Calculated properties

Crystal & Symmetry & Theory & Remark & Result & experimental value \\
\hline
copper(II) niobate & P2$_1$/c & DFT-HSE06 & - & largest atomic moment 0.77 μB; magnetisation 0.00 T; lead of parallel spins over the best other order -2 meV per magnetic atom & - \\
Ti$_3$V$_2$N$_6$ & P2$_1$/m & DFT-r2SCAN & - & largest atomic moment 0.95 μB; magnetisation 0.00 T; size of the spin polarisation at Fermi level 0.00 %; lead of parallel spins over the best other order -19 meV per magnetic atom & - \\
Ag$_8$Ru$_8$O$_{27}$ & P$\bar{4}$m2 & DFT-r2SCAN & - & largest atomic moment 1.14 μB; magnetisation 0.00 T; size of the spin polarisation at Fermi level 0.00 %; lead of parallel spins over the best other order -23 meV per magnetic atom & - \\
Ni9Si & Cmmm & DFT-r2SCAN & - & largest atomic moment 0.84 μB; magnetisation 0.57 T; size of the spin polarisation at Fermi level 65 %; lead of parallel spins over the best other order 5 meV per magnetic atom & - \\
V$_4$O$_9$ & C2/m & DFT-r2SCAN & the magnetic order is undecided & largest atomic moment 0.59 μB; magnetisation 0.16 T; size of the spin polarisation at Fermi level 100 %; lead of parallel spins over the best other order 1 meV per magnetic atom & - \\
CuTa$_{16}$Mo$_7$O$_{48}$ & P1 & r²SCAN+U & the magnetic order is undecided & largest atomic moment 1.80 μB; magnetisation 0.04 T; lead of parallel spins over the best other order -7 meV per magnetic atom & - \\
Fe$_2$Al$_5$ & P6$_3$/mmc & DFT-r2SCAN & - & largest atomic moment 1.89 μB; magnetisation 0.00 T; size of the spin polarisation at Fermi level 0.00 %; lead of parallel spins over the best other order -70 meV per magnetic atom & - \\
CrSn$_3$Ge$_3$Te$_7$ & R3 & DFT-r2SCAN & - & largest atomic moment 3.86 μB; magnetisation 0.12 T; size of the spin polarisation at Fermi level 100 %; lead of parallel spins over the best other order 44 meV per magnetic atom & - \\
GdAgHg$_4$Cd$_6$Te$_6$Se$_6$ & P1 & r²SCAN+rVV10 & the magnetic order is undecided & largest atomic moment 7.02 μB; magnetisation 0.11 T; lead of parallel spins over the best other order 0.0 meV per magnetic atom & - \\
MnCo$_3$NiAl$_5$ & R3m & DFT-r2SCAN & - & largest atomic moment 3.36 μB; magnetisation 0.56 T; size of the spin polarisation at Fermi level 38 %; lead of parallel spins over the best other order 19 meV per magnetic atom & - \\
CdTi$_9$S$_{16}$ & P$\bar{3}$m1 & DFT-r2SCAN & the magnetic order is undecided & largest atomic moment 0.09 μB; magnetisation 0.02 T; size of the spin polarisation at Fermi level 11 %; lead of parallel spins over the best other order 0.5 meV per magnetic atom & - \\
La2Co2Si2I & P-4m2 & DFT-r2SCAN & - & largest atomic moment 0.90 μB; magnetisation 0.00 T; size of the spin polarisation at Fermi level 0.00 %; lead of parallel spins over the best other order -21.9 meV per magnetic atom & - \\
RhTa$_2$F$_{12}$·2H$_2$O & P$\bar{1}$ & r²SCAN+rVV10 & - & largest atomic moment 0.72 μB; magnetisation 0.00 T; lead of parallel spins over the best other order -1 meV per magnetic atom & - \\
CaCo$_3$As$_8$O$_{16}$ & P2 & r²SCAN+U & - & largest atomic moment 2.61 μB; magnetisation 0.08 T; lead of parallel spins over the best other order -3 meV per magnetic atom & - \\
GdBi$_7$In$_8$S$_{24}$ & Cm & r²SCAN+rVV10 & the magnetic order is undecided & largest atomic moment 6.96 μB; magnetisation 0.08 T; lead of parallel spins over the best other order -2 meV per magnetic atom & - \\
magnesium manganese orthosilicate olivine & - & r²SCAN+U & - & largest atomic moment 4.24 μB; magnetisation 0.00 T; lead of parallel spins over the best other order -14 meV per magnetic atom & - \\
RuPt4Ga2 & Ibam & DFT-r2SCAN & - & largest atomic moment 0.66 μB; magnetisation 0.08 T; size of the spin polarisation at Fermi level 0.00 %; lead of parallel spins over the best other order 4 meV per magnetic atom & - \\
La$_3$Y$_2$Ge$_3$ & P6$_3$/mcm & DFT-r2SCAN & the magnetic order is undecided & largest atomic moment 0.23 μB; magnetisation 0.13 T; size of the spin polarisation at Fermi level 16 %; lead of parallel spins over the best other order 3.5 meV per magnetic atom & - \\
manganese monoarsenide & Fm$\bar{3}$m & DFT-r2SCAN & - & largest atomic moment 3.99 μB; magnetisation 1.30 T; size of the spin polarisation at Fermi level 64 %; lead of parallel spins over the best other order 41.8 meV per magnetic atom & MnAs (NiAs type, P63/mmc): ordered moment 3.4 μB (for Mn); MnAs (P63/mmc): saturation magnetisation 0.84 T (293 K) \\
Cr$_4$O$_5$F$_2$ & P$\bar{1}$ & r²SCAN+U+rVV10 & - & largest atomic moment 2.35 μB; magnetisation 0.00 T; lead of parallel spins over the best other order -34 meV per magnetic atom & - \\
CePmN$_2$ & Fd$\bar{3}$m & DFT-r2SCAN & 4f moments left out; the magnetic order is undecided & largest atomic moment 0.47 μB; magnetisation 0.10 T; size of the spin polarisation at Fermi level 62 %; lead of parallel spins over the best other order 4 meV per magnetic atom & - \\
V3(PO4)2 & P21/c & DFT-HSE06 & - & largest atomic moment 2.27 μB; magnetisation 0.00 T; lead of parallel spins over the best other order -41 meV per magnetic atom & - \\
Ni$_{31}$MnO$_{32}$ & Immm & r²SCAN+U & - & largest atomic moment 4.17 μB; magnetisation 0.06 T; lead of parallel spins over the best other order -107 meV per magnetic atom & - \\
MgCoFeO$_4$ & Imma & DFT-r2SCAN & - & largest atomic moment 3.61 μB; magnetisation 0.00 T; lead of parallel spins over the best other order -36 meV per magnetic atom & - \\